DFT results

compound; space group; case; method; result
tetragonal TiCd; No. 129; -; r2SCAN; E_f -0.07 eV/atom
monoclinic ScGaO3; No. 12; -; HSE06; "HSE06 main Raman peak position in the region above 50 cm⁻¹ 437 cm-1; Raman scattering efficiency of the strongest peak above 50 cm⁻¹ (HSE06) 39.5 10⁻⁹ per cm and steradian; HSE06 differential Raman cross section per unit volume summed over all non-LO lines above 50 cm⁻¹ 170.9 10⁻⁹ per cm and steradian; area of the most intense Raman band as a percentage of the total spectral area (HSE06) 23 %; ω_max(Γ) in HSE06 without LO-TO splitting 749 cm-1"
LaIr4Ge6; I-42m; -; r2SCAN; E_f -0.54 eV/atom
triclinic Re3Se4Cl; No. 2; gap: G0W0, wavelength: 589, thickness: 500; an independent-particle absorption spectrum (r²SCAN+rVV10, shifted to G0W0's gap); "computed blueshift of the optical absorption onset from the electronic band gap 0.19 eV; 589 nm refractive index 4.03; birefringence at a wavelength of 589 nm 0.754"
cubic CuPd5S8 (111); No. 216; -; r2SCAN; surface energy 0.64 J/m2
Mg2Zn3; Cmce; -; r2SCAN; "modulus of elasticity in shear 39 GPa; Young's modulus of elasticity 97 GPa"
Ba8Mn8O23; Amm2; -; r²SCAN+U; volume 13.7 Å³ per atom
trigonal LuMgCuAs2 (11-20); No. 156; sites: 1; the study of adsorption in the RPA (on RPBE's orbitals and r²SCAN's structures); O adsorption energy (RPA) -0.27 eV